DFT results

When Pca2₁ Hf0.25Zr0.75O2 with an uncompensated oxygen-vacancy concentration of 3.12% of the O sublattice (stress-free, one quasi-random Zr24Hf8O62 cell, uniform polarization reversal with oxygen crossing the cation planes, through Pbcm) is calculated with r²SCAN+rVV10, the mean anion displacement relative to the cations is 0.693 Å and the mean effective charge of an anion over its switching displacement is -2.03 e.

We ran r²SCAN+rVV10 on wurtzite GaN with La on 16.7% of the cation sites ((0001) film at -2% biaxial strain, one quasi-random Ga40La8N48 cell, uniform polarization reversal through the layered hexagonal structure) and found that its mean anion displacement relative to the cations is 1.368 Å and its mean effective charge of an anion over its switching displacement is -2.91 e.

When Ce-alloyed polar Pca2₁ HfO2 with Ce on 6.25% of cation sites ((111) film at 0% biaxial strain, one quasi-random Hf30Ce2O64 cell, uniform polarization reversal through the tetragonal structure) is calculated with r²SCAN+rVV10, the mean anion displacement relative to the cations is 0.560 Å and the mean effective charge of an anion over its switching displacement is -1.94 e.

When Al-doped polar orthorhombic HfO2 (Pca2₁) with Al on 6.25% of cation sites and charge-compensating vacancies on 1.56% of O sites ((001) film at -3% biaxial strain, one quasi-random Hf30Al2O63 cell, uniform polarization reversal with the polar and spacer layers swapping roles) is calculated with r²SCAN+rVV10, the mean anion displacement relative to the cations is 0.526 Å and the mean effective charge of an anion over its switching displacement is -2.05 e.

When Be-doped polar orthorhombic ZrO2 (Pca2₁) with Be on 6.25% of cation sites and charge-compensating vacancies on 3.12% of O sites (stress-free, one quasi-random Zr30Be2O62 cell, uniform polarization reversal with oxygen crossing the cation planes, through Pbcm) is calculated with r²SCAN+rVV10, the mean anion displacement relative to the cations is 0.777 Å and the mean effective charge of an anion over its switching displacement is -1.92 e.

We ran r²SCAN+rVV10 on La-doped polar orthorhombic Hf0.5Zr0.5O2 (Pca2₁) with La on 6.25% of cation sites and charge-compensating vacancies on 1.56% of O sites (stress-free, one quasi-random Hf15Zr15La2O63 cell, uniform polarization reversal with oxygen crossing the cation planes, through Pbcm) and found that its mean anion displacement relative to the cations is 0.697 Å and its mean effective charge of an anion over its switching displacement is -2.03 e.

We ran r²SCAN+rVV10 on zinc- and vanadium-codoped wurtzite AlN, with 8.33% and 4.17% of cation sites occupied, respectively (stress-free, one quasi-random Al42Zn4V2N48 cell, uniform polarization reversal through the layered hexagonal structure) and found that its mean anion displacement relative to the cations is 1.186 Å and its mean effective charge of an anion over its switching displacement is -2.96 e.

We ran r²SCAN+rVV10 on Te-alloyed polar Pca2₁ ZrO2 with Te on 12.5% of cation sites (stress-free, one quasi-random Zr28Te4O64 cell, uniform polarization reversal with the polar and spacer layers swapping roles) and found that its mean anion displacement relative to the cations is 0.534 Å and its mean effective charge of an anion over its switching displacement is -1.78 e.

We ran r²SCAN+rVV10 on Yb-doped polar orthorhombic Hf0.5Zr0.5O2 (Pca2₁) with Yb on 6.25% of cation sites and charge-compensating vacancies on 1.56% of O sites (stress-free, one quasi-random Hf15Zr15Yb2O63 cell, uniform polarization reversal through the tetragonal structure) and found that its mean anion displacement relative to the cations is 0.539 Å and its mean effective charge of an anion over its switching displacement is -1.96 e.

We ran r²SCAN+rVV10 on wurtzite AlN doped with In (25% of all cation sites), with the dopants filling adjacent c-planes in sequence (stress-free, Al36In12N48 cell, uniform polarization reversal through the layered hexagonal structure) and found that its mean anion displacement relative to the cations is 1.316 Å and its mean effective charge of an anion over its switching displacement is -2.92 e.

When Ce-alloyed polar Pca2₁ Hf0.5Zr0.5O2 with Ce on 6.25% of cation sites ((111) film at 0% biaxial strain, one quasi-random Hf15Zr15Ce2O64 cell, uniform polarization reversal with oxygen crossing the cation planes, through Pbcm) is calculated with r²SCAN+rVV10, the mean anion displacement relative to the cations is 0.713 Å and the mean effective charge of an anion over its switching displacement is -2.04 e.

When polar orthorhombic (Pca21) Hf0.5Zr0.5O2 with Dy on 6.25% of the cation sites and compensating vacancies on 1.56% of the O sites (stress-free, one quasi-random Hf15Zr15Dy2O63 cell, uniform polarization reversal through the tetragonal structure) is calculated with r²SCAN+rVV10, the mean anion displacement relative to the cations is 0.535 Å and the mean effective charge of an anion over its switching displacement is -1.96 e.